r²SCAN gives Ta2VMo6 (space group C2/m) an unscreened plasma frequency of 6.00 eV, an rms band velocity at the Fermi level of 6.95 ×10⁵ m/s, a ρ_0λ product of 10.2 ×10⁻¹⁶ Ω m², a smallest principal plasma frequency of 5.75 eV, a largest principal value of ω_p of 6.43 eV and a resistivity × MFP along the best axis of 9.01 ×10⁻¹⁶ Ω m².
r²SCAN predicts that OP3S4Y8 (space group R-3m) has an unscreened plasma frequency of 3.97 eV, an rms band velocity at the Fermi level of 6.18 ×10⁵ m/s, a ρ_0λ product of 20.7 ×10⁻¹⁶ Ω m², a smallest principal plasma frequency of 3.58 eV, a largest principal value of ω_p of 4.15 eV and a resistivity × MFP along the best axis of 19.2 ×10⁻¹⁶ Ω m².
r²SCAN predicts that Ge2In3IrSc3 (space group P-62m) has an unscreened plasma frequency of 2.75 eV, an rms band velocity at the Fermi level of 4.60 ×10⁵ m/s, a ρ_0λ product of 30.7 ×10⁻¹⁶ Ω m², a smallest principal plasma frequency of 2.68 eV, a largest principal value of ω_p of 2.89 eV and a resistivity × MFP along the best axis of 23.8 ×10⁻¹⁶ Ω m².
r²SCAN predicts that inverse Heusler Mn2CoSi (space group F-43m) has an unscreened plasma frequency of 3.00 eV, an rms band velocity at the Fermi level of 2.91 ×10⁵ m/s, a ρ_0λ product of 16.9 ×10⁻¹⁶ Ω m² and a degree of transport spin polarisation of 100 %.
r²SCAN gives Au4CuGa3Sr2 (space group P-4m2) an unscreened plasma frequency of 5.13 eV, an rms band velocity at the Fermi level of 6.89 ×10⁵ m/s, a ρ_0λ product of 13.9 ×10⁻¹⁶ Ω m², a smallest principal plasma frequency of 4.26 eV, a largest principal value of ω_p of 5.52 eV and a resistivity × MFP along the best axis of 11.8 ×10⁻¹⁶ Ω m².
r²SCAN predicts that Al2BaMgSn (space group Imm2) has an unscreened plasma frequency of 2.41 eV, an rms band velocity at the Fermi level of 4.78 ×10⁵ m/s, a ρ_0λ product of 43.9 ×10⁻¹⁶ Ω m², a smallest principal plasma frequency of 1.95 eV, a largest principal value of ω_p of 2.72 eV and a resistivity × MFP along the best axis of 37.8 ×10⁻¹⁶ Ω m².
r²SCAN gives V5Rh4Ir (space group P4/mmm) an unscreened plasma frequency of 6.00 eV, an rms band velocity at the Fermi level of 4.40 ×10⁵ m/s, a ρ_0λ product of 6.47 ×10⁻¹⁶ Ω m², a smallest principal plasma frequency of 5.12 eV, a largest principal value of ω_p of 6.40 eV and a resistivity × MFP along the best axis of 5.55 ×10⁻¹⁶ Ω m².
r²SCAN gives Pt2Ti2Y (space group I4/mmm) an unscreened plasma frequency of 3.83 eV, an rms band velocity at the Fermi level of 3.85 ×10⁵ m/s, a ρ_0λ product of 13.7 ×10⁻¹⁶ Ω m², a smallest principal plasma frequency of 3.81 eV, a largest principal value of ω_p of 3.85 eV and a resistivity × MFP along the best axis of 13.1 ×10⁻¹⁶ Ω m².